Computed values

We ran r²SCAN+rVV10 on the Pd3P2S8(0001) [P-3m1]/WSe2(0001) [P63/mmc] interface and found that its ideal work of separation (W_sep) is 0.129 J/m², its shortest interatomic distance across the interface is 3.58 angstrom and its interfacial dipole is -0.00174 eV.